{"compound": "rutile (titanium dioxide)", "system": "(101) face, film thickness 7.5 Å", "method": "PET-MAD-S 1.6 (machine-learned potential)", "surface energy σ [J m⁻²]": 1.4, "experiment": "TiO2 (rutile, P42/mnm): mean surface energy = 2.2 J/m² (calorimetry)"}
{"compound": "(11-20) WSiC2 surface", "space_group": "P6_3mc", "system": "film thickness 4.6 Å", "method": "r²SCAN+SOC", "remark": "doubtful: it includes the strain energy of another functional's geometry", "surface energy σ [J m⁻²]": 2.0}
{"compound": "(10-10) wurtzite indium phosphide surface", "system": "film thickness 3.6 Å", "method": "PET-OMAD-S (machine-learned potential)", "surface energy σ [J m⁻²]": 0.5, "experiment": "InP (F-43m): surface energy = 0.86 J/m² ((110) face, fracture surface energy)"}
{"compound": "(001) platinum disulfide surface", "space_group": "Pnnm", "system": "film thickness 7.4 Å", "method": "revPBE", "surface energy σ [J m⁻²]": -0.1}
{"compound": "(10-10) Ga3PAs2 surface", "space_group": "P6_3mc", "system": "film thickness 6.8 Å", "method": "GGA-PBEsol", "surface energy σ [J m⁻²]": 0.6}
{"compound": "(001) B20 PtAl surface", "system": "film thickness 9.7 Å", "method": "MEAM (force field)", "surface energy σ [J m⁻²]": 1.4}
{"compound": "(11-20) HfGa surface", "space_group": "P-6m2", "system": "film thickness 10.9 Å", "method": "PET-OMat-S (machine-learned potential)", "surface energy σ [J m⁻²]": 1.3}
{"compound": "(010) CuAl3 surface", "space_group": "C2/m", "system": "film thickness 9.8 Å", "method": "GGA-PBEsol", "surface energy σ [J m⁻²]": 1.1}